amorphous InGaZnO4, O atom (bonded to 3 In and 1 Ga; 2.67 Å from the defect) at an O vacancy (charge +2; the missing O was bonded to 3 In and 1 Ga; nearest metals Ga at 2.1 Å, In at 2.3 Å, In at 2.4 Å, In at 2.5 Å and Zn at 3.1 Å) by r2SCAN (remark: not checked against measurements; a learned potential made the glass; includes a lasting rearrangement of the glass; without the cell's charged background, about 0.2 eV higher per unit of positive charge; with the core hole its sign may differ) → initial-state O 1s binding energy relative to the average for oxygen in the defect-free film 0.83 eV, defect-induced initial-state shift in the O 1s binding energy of the same atom 0.46 eV